First-principles data

rutile SnO2 (P42/mnm), In on Sn's site next to interstitial H, charge +1, spin 1/2, about C1 symmetry, nucleus: Sn with 6 O at 2.01 to 2.18 Å, 2.18 Å from the atom with the most spin; HSE06 (remark: the isotropic part lacks core polarization); A(¹¹⁹Sn) principal value (smallest in magnitude) 98.2 MHz; principal ¹¹⁹Sn hyperfine coupling constant of intermediate magnitude 105 MHz; largest-magnitude principal value of the ¹¹⁹Sn hyperfine tensor 118 MHz